Simulation summary

[r2SCAN+rVV10] clean TiN(100), N atom (bonded to 2 C and Hf, and to Ti of the surface; one of 3 alike) of intact adsorbed Hf(NEtMe)4, coverage 0.56 per nm²: bond distance R(N–C) = 1.47 Å, bond distance R(N–Hf) = 2.20 Å, length of the N-Ti bond to the substrate = 2.38 Å, height relative to the topmost heavy atom of the surface before adsorption = 2.3 Å
[r2SCAN+rVV10] (001) facet of monoclinic-phase HfO₂, fluorinated to 7.6 bridging F per nm², N atom (bonded to 2 C and Si, and to Hf of the surface) of intact adsorbed SiMe3(NMe2), coverage 0.95 per nm² (remark: one of several forms of this termination; the surface is metastable, as it has a lower form): bond distance R(N–C) = 1.49 Å, bond distance R(N–Si) = 1.84 Å, length of the N-Hf bond to the substrate = 2.49 Å, height relative to the topmost heavy atom of the surface before adsorption = 1.5 Å